GGA-PBEsol predicts that Zr-doped layered hexagonal Al0.75Sc0.25N with charge-compensating cation vacancies (Zr on 6.25%, vacancies on 2.08% of cation sites), layers held flat (in-plane lattice fixed to that of wurtzite (0001) at -2% biaxial strain, one Al32Sc12Zr3N48 special quasirandom structure) (remark: not checked against measurements) has an energy relative to the wurtzite film of 275.2 meV per formula unit.
GGA-PBEsol predicts that planar-constrained hexagonal h-AlN with 16.7% of the cations replaced by Mg and 16.7% by Ti (in-plane lattice fixed to that of wurtzite (0001) at -1% biaxial strain, one Al32Mg8Ti8N48 special quasirandom structure) (remark: not checked against measurements) has an energy relative to the wurtzite film of 292.0 meV per formula unit.
r2SCAN meta-GGA gives Zr-doped layered hexagonal AlN with charge-compensating cation vacancies (Zr on 6.25%, vacancies on 2.08% of cation sites), layers held flat (in-plane lattice fixed to that of wurtzite (0001) at -1% biaxial strain, one Al44Zr3N48 special quasirandom structure) (remark: not checked against measurements) an energy relative to the wurtzite film of 402.1 meV per formula unit.
r2SCAN meta-GGA predicts that layered hexagonal (held flat) ZnO with Be on 8.33% of the cation sites (clamped to the wurtzite phase's (0001) plane at +3% biaxial strain, one quasi-random Zn44Be4O48 cell) (remark: not checked against measurements) has an energy relative to the wurtzite film of 129.7 meV per formula unit.
GGA-PBEsol predicts that planar-constrained hexagonal h-AlN with 16.7% of the cations replaced by Ca and 16.7% by Hf (in-plane lattice fixed to that of wurtzite (0001) at -1% biaxial strain, one Al32Ca8Hf8N48 special quasirandom structure) (remark: not checked against measurements) has an energy relative to the wurtzite film of 331.4 meV per formula unit.
DFT-LDA gives planar-constrained hexagonal h-AlN with 8.33% of the cations replaced by Zn and 8.33% by Ti (in-plane lattice fixed to that of wurtzite (0001) at +3% biaxial strain, one Al40Zn4Ti4N48 special quasirandom structure) (remark: not checked against measurements) an energy relative to the wurtzite film of 129.0 meV per formula unit.
HSE06 on r²SCAN+rVV10 geometries predicts that layered hexagonal (held flat) AlN with Y on 8.33% of the cation sites (clamped to the wurtzite phase's (0001) plane at -2% biaxial strain, one quasi-random Al44Y4N48 cell) (remark: not checked against measurements) has an energy relative to the wurtzite film of 558.3 meV per formula unit.
GGA-PBEsol gives planar-constrained hexagonal h-GaN with 8.33% of the cations replaced by Zn and 8.33% by Ti (in-plane lattice fixed to that of wurtzite (0001) at +2% biaxial strain, one Ga40Zn4Ti4N48 special quasirandom structure) (remark: not checked against measurements) an energy relative to the wurtzite film of 350.3 meV per formula unit.
HSE06 on r²SCAN+rVV10 geometries predicts that layered hexagonal GaN doped with 8.33 cat% In, held flat (in-plane lattice fixed to that of wurtzite (0001) at -3% biaxial strain, one Ga44In4N48 special quasirandom structure) (remark: not checked against measurements) has an energy relative to the wurtzite film of 663.9 meV per formula unit.
HSE06 on r²SCAN+rVV10 geometries predicts that planar-constrained hexagonal h-AlN with 16.7% of the cations replaced by Mg and 16.7% by Zr (in-plane lattice fixed to that of wurtzite (0001) at -3% biaxial strain, one Al32Mg8Zr8N48 special quasirandom structure) (remark: not checked against measurements) has an energy relative to the wurtzite film of 466.2 meV per formula unit.
r²SCAN+rVV10 gives planar-constrained hexagonal h-AlN with 16.7% of the cations replaced by Zn and 16.7% by Si (in-plane lattice fixed to that of wurtzite (0001) at -2% biaxial strain, one Al32Zn8Si8N48 special quasirandom structure) (remark: not checked against measurements) an energy relative to the wurtzite film of 632.9 meV per formula unit.
r²SCAN+rVV10 gives Si-doped layered hexagonal Al0.75Sc0.25N with charge-compensating cation vacancies (Si on 6.25%, vacancies on 2.08% of cation sites), layers held flat (in-plane lattice fixed to that of wurtzite (0001) at 0% biaxial strain, one Al32Sc12Si3N48 special quasirandom structure) (remark: not checked against measurements) an energy relative to the wurtzite film of 284.1 meV per formula unit.
r2SCAN meta-GGA gives layered hexagonal (held flat) AlN with Ca on 16.7% of the cation sites and Ti on 16.7% of the cation sites (clamped to the wurtzite phase's (0001) plane at +3% biaxial strain, one quasi-random Al32Ca8Ti8N48 cell) (remark: not checked against measurements) an energy relative to the wurtzite film of 171.1 meV per formula unit.